| Formula | System | Method | Remark | Nuclear quadrupole coupling constant C_Q of ¹⁷O [MHz] |
|---|---|---|---|---|
| a-InGaZnO4 obtained at a quenching rate of 3 K ps⁻¹ | O atom (bonded to 1 In and 2 Ga; to 2 In and 2 Ga without the defect; 3.24 Å from the defect) at an O vacancy holding one H (charge +1; as H on metal; the missing O was bonded to 3 Ga; nearest metals Ga at 1.6 Å, Ga at 2.1 Å, Ga at 2.7 Å, Ga at 2.8 Å and In at 3.3 Å) | HSE06 on r²SCAN geometries | such values missed their lab check; a learned potential made the glass; includes a lasting rearrangement of the glass | 3.65 |